Calculated properties

| Crystal | Space group | System | Theory | Remark | Surface energy σ [J/m²] |
|---|---|---|---|---|---|
| SrNi2Al9 | P6/mmm | (21-31) surface, no spin | r2SCAN | - | 1.11 |
| GaAlN2(10-10) slab | P3m1, no. 156 | - | r2SCAN | - | 2.12 |
| Cu2MgSnS4 | I-42m | (001) surface | r2SCAN | may be polar | 1.09 |
| ScReAl(010) slab | Imma, no. 74 | - | r2SCAN | - | 2.11 |
| Cd4BeS5(310) slab | I-4, no. 82 | - | r2SCAN | - | 0.63 |
| Cu2InAlSeS3(010) slab | P1, no. 1 | - | r2SCAN | - | 0.48 |
| Ag2CdGeTe4(101) slab | I-4, no. 82 | another cut | r2SCAN | - | 0.30 |
| GaAl2P3 | Cc | (101) surface | r2SCAN+rVV10 | - | 1.13 |